Computed values

Ru4CuAl5 (space group P4/mmm), +3% uniaxial strain along [100] by r²SCAN -> unit-cell edge length c 14.45 angstrom, mass per unit volume 7.484 g/cm3, nearest-neighbor distance averaged over all atoms 2.566 angstrom, minimum first-shell distance around Cu 2.622 angstrom, longest Cu–neighbour distance in the first coordination sphere 3.105 angstrom, avg. transverse strain ε_T -0.933 %
In2Ga3Al2Sb7 (space group R3m) by optB88-vdW (remark: doubtful: it includes the strain energy of another functional's geometry) -> formation energy from the elements -0.15 eV atom⁻¹